First-principles data

Compound & Symmetry & Case & Method & Remark & Zr-O bond length (most elongated bond of this type) under a shear strain of 22.8% [angstrom] & Zr-O bond length (most elongated bond of this type) under a shear strain of 24.5% [angstrom] \\
\hline
ZrO2 & P42/nmc, no. 137 & tetragonal structure, in shear on (010) along [100], other stresses relaxed & DFT-r2SCAN & past the first instability in r2SCAN & 2.906 & 3.084 \\